First-principles data

PET-MAD-S 1.6 (machine-learned potential) run on hexagonal Nb4AuAlC2 (space group P-6m2) (remark: without LO-TO splitting) finished: highest zone-center phonon = 624 cm-1
DFT (PBEsol) run on tetragonal HfTiZn (space group P4/nmm) (remark: without LO-TO splitting) finished: highest zone-center phonon = 252 cm-1